Si5Ta3 in P4/mmm, no. 123 by r2SCAN => volume per atom 14.9 Å³ per atom
As2BiCl2V in Pm, no. 6, on the lattice of LuVAs2Cl2 by PBE+D3(BJ) => DOS near EF (about ±0.2 eV) 0.577 states/eV per atom, spin polarization near the Fermi level 23.49 %, maximum local spin moment 1.666 Bohr magnetons